DFT results

With r2SCAN+rVV10, we obtain for Te on S's site beside a vacancy of S across the layer in free-standing monolayer 2H-MoS2 (remark: not checked against measurements) an association energy for neutral pair from neutral constituents (> 0 is attractive) of -0.17 eV.